## Heusler InCu2Ho
DFT (PBEsol) results
PBEsol orientation-averaged coefficient of linear thermal expansion α at room temperature in the full quasiharmonic approximation: 17.6 ppm/K
fraction of the positive thermal expansion canceled by negative-Grüneisen modes at room temperature (PBEsol): 0.0 %
mismatch of mean αL(300 K) with 21 × 10⁻⁶ K⁻¹ (DFT-PBEsol): 5.0 ppm/K

## Mg2Li5N3 (R-3m)
DFT (r2SCAN) results
total magnetic moment per atom: 0.00 μ_B/atom

## Pd2Sr3O5 (Immm)
r²SCAN+rVV10 results
plasmonic figure of merit −ε′/ε″ at 633 nm: 0.00
reflectivity at 633 nm: 25 %

## LiRbGeF6 (F-43m)
hybrid DFT (HSE06) results
calculated energy gap: 8.59 eV

## SnLi2Se3 (Cc)
DD-r²SCANH with spin-orbit coupling results
Eg^dir − Eg (DD-r2SCANH): 0.00 eV

## Li2SeI6 (C2/m)
DD-r²SCANH with spin-orbit coupling results
calculated energy gap: 1.60 eV

## SrGe2 (P-3m1)
DFT (PBEsol) results
bulk resistivity at room temperature: 47.1 μΩ-cm

## AcSrClF4 (R3m)
r²SCAN+rVV10 results
density ρ: 5.75 g/cm³
E_coh: 5.67 eV/atom

## orthorhombic perovskite MgNaH3
r²SCAN+rVV10 results
total magnetic moment per atom: 0.00 μ_B/atom

## Ta2Ba3RaO9 (P-3c1), gap: G0W0
the Bethe-Salpeter equation (on r²SCAN's bands) results
BSE-calculated electron–hole binding energy of the lowest-lying spin-singlet exciton: 0.822 eV
energy of the first bright exciton relative to the lowest singlet exciton: 124 meV
energy of the first non-dark singlet exciton relative to the lowest singlet: 124 meV
total oscillator strength f_tot of the first bright exciton: 0.25 per nm³
oscillator strength of the first bright exciton along its strongest polarization direction: 0.4 per nm³
exciton singlet–triplet splitting: 150.3 meV

## Nb5B3C (Cmcm)
PBEsol, at 300 K with vibrations results
PBEsol volume at room temperature including vibrational effects: 12.18 Å3/atom

## Ni2TiAl (Fm-3m)
DFT (r2SCAN) results
heat of formation: -0.64 eV/atom